Simulation summary

| crystal | case | method | remark | result |
|---|---|---|---|---|
| (2×1)-reconstructed Si(100) carrying one Cl on every dimer atom | etch step Cl2(g) → Cl (held as an anion, near the surface but with no covalent bond to it) + Cl (on a further Si and a further Si), with the surface's Si-Si parted (the first reaction of Cl2 near the Ge-Si back bond of (*Si)2(*SiCl)GeCl; Ge in place of the reacting Si atom), 1.18 nm² surface cell | rev-vdW-DF2//r2SCAN+rVV10 | not checked against measurements | ΔE_ads before reaction (negative if bound) -0.19 eV; energy change from the separated reactants to the product 0.22 eV |
| OH-terminated SiO2(101) (α-cristobalite, single silanols, 4.9 OH nm⁻²) | etch step (*O)2SiF2 + MeOH(g) → (*O)SiF2(OCH3) + *OH (MeOH breaking the Si-O back bond; once the site has reacted with 1 HF), 1.63 nm² surface cell | rev-vdW-DF2//r2SCAN+rVV10 | not checked against measurements | ΔE_ads prior to reaction (< 0 when bound) -0.77 eV; E_rxn (product minus isolated reactants) -0.03 eV; reaction energy ΔE at the best site identified (product minus isolated reactants) -0.26 eV |